scalar-relativistic r2SCAN predicts that an isolated neutral Te–Tl atom pair (lowest electronic state found, the interaction energy over the bare nuclei's repulsion) (remark: not checked against measurements; lacks spin-orbit coupling, which matters here) has a screening function φ(2 Å) of 8.88e-05, a screening function φ(2.2 Å) of -2.35e-05 and a screening function φ(2.4 Å) of -7.91e-05.

scalar-relativistic r2SCAN gives the isolated neutral Fe–Fe diatomic system (lowest electronic state found, the interaction energy over the bare nuclei's repulsion) (remark: not checked against measurements) a screening function φ(0.6 Å) of 0.0345, a screening function φ(0.7 Å) of 0.0217, a screening function φ(0.8 Å) of 0.0141, a screening function φ(0.9 Å) of 0.00910, a screening function φ(1 Å) of 0.00573 and a screening function φ(1.1 Å) of 0.00349.